Calculated properties

r²SCAN+rVV10 predicts that SnGaPt [P4/nmm] has a shear modulus G of 30 GPa and an elastic modulus (E) of 84 GPa.

HSE06 gives La3SnO6 [R-3] a heat of formation of -2.98 eV/atom.

r2SCAN predicts that inverse spinel zinc orthostannate [P4₃22] has a calculated band gap of 2.01 eV.

r2SCAN predicts that AlB2-type VB2 [P6/mmm] has an equilibrium crystal shape (ECS) elongation of 1, an ECS flatness of 1.11, a Wulff-shape surface energy Σγ_hkl A_hkl/ΣA_hkl of 2.154 J/m^2, a formation energy E_f of 5 nm NPs of -0.632 eV/atom and a sphericity (Wulff construction) of 0.88.

r2SCAN gives Sn₂Rh₂Sc [P4/nmm] (nonmagnetic calculation) a calculated band gap of 0.00 eV.

r²SCAN+rVV10 predicts that Sn₁₅NiTe₁₆ [R3m] (remark: the magnetic order is undecided) has a net magnetic moment μ of 0.00 μ_B/atom.

r2SCAN gives Sc3Pt5 [Cmmm] a calculated band gap of 0.00 eV.

r²SCAN+rVV10 gives L11 PtPd a heat of formation of -0.04 eV/atom.